Computed values

- (2×1) Si(100) with Cl on every dimer atom, one each, etch step Cl(g) → Cl (on the site's own Si), with the surface's Ge-Si (the named bond) parted (the first reaction of Cl• near the Si-Ge back bond of (*Ge)(*Si)SiCl2; once the site has reacted with 1 Cl2; Ge in place of one of the site's Si neighbours), periodic surface cell, 1.18 nm² in area: HSE06-D3(BJ)//r2SCAN+rVV10 with a ωB97M-V cluster correction (remark: not checked against measurements; includes the strain of a crowded layer; without the halogen atom's spin-orbit coupling) adsorption energy before reaction (negative if bound) -0.20 eV